Calculated properties

- romarchite (OSn), -2.25% biaxial strain in the (001) plane, other dimensions held: LDA density of electronic states g(E) within roughly 0.2 eV on either side of the Fermi level 0.066 states/eV per atom, strain-induced change in total energy 10.75 meV atom⁻¹, mean in-plane stress σ$_∥$ (positive = tensile) -4.515 GPa
- Al$_2$CoRu (P4/mmm), +1.5% uniaxial strain along [001]: WC density of electronic states g(E) within roughly 0.2 eV on either side of the Fermi level 0.538 states/eV per atom, ⟨v$_F$⟩ 4.030 10⁵ m/s
- CInTaZr (P$\bar{6}$m2): r²SCAN density of electronic states g(E) within roughly 0.2 eV on either side of the Fermi level 0.346 states/eV per atom
- CaO$_2$TeTi (P3m1), +4.5% shear strain between [0001] and [1-100]: BLYP density of electronic states g(E) within roughly 0.2 eV on either side of the Fermi level 0.227 states/eV per atom
- LiNiSn$_2$ (P$\bar{3}$m1): PBEsol density of electronic states g(E) within roughly 0.2 eV on either side of the Fermi level 0.458 states/eV per atom, ⟨v$_F$⟩ 7.071 10⁵ m/s
- As$_2$CdPb (P$\bar{4}$m2), at 2 GPa: AM05 (remark: doubtful) density of electronic states g(E) within roughly 0.2 eV on either side of the Fermi level 0.130 states/eV per atom
- CoSi2 (P6/mmm): PBEsol density of electronic states g(E) within roughly 0.2 eV on either side of the Fermi level 0.967 states/eV per atom, ⟨v$_F$⟩ 3.634 10⁵ m/s, relative energy (fluorite-type polymorph taken as zero) 803.1 meV atom⁻¹
- Zr₄SSeTe₆, ultrathin sheet: LDA density of electronic states g(E) within roughly 0.2 eV on either side of the Fermi level 0.253 states/eV per atom